When neutral antisite Ga on the Sb sublattice (site 2 of 6) in AlGa$_5$Sb$_6$ (Pm) (24-atom supercell, elemental reference states) is calculated with PBEsol, the formation energy is 1.15 eV.
When a neutral Sn-site vacancy in PtSnGe (F-43m) (24-atom supercell, elemental reference states) is calculated with PET-OMat-S (machine-learned potential), the formation energy is 1.18 eV.